formula	space group	case	theory	frequency below which heat is carried in 100 nm grains (50%) [cm-1]	frequency below which heat is carried in 100 nm grains (90%) [cm-1]
NiSb2O6	P42/mnm	at 600 K	r2SCAN+U	113	256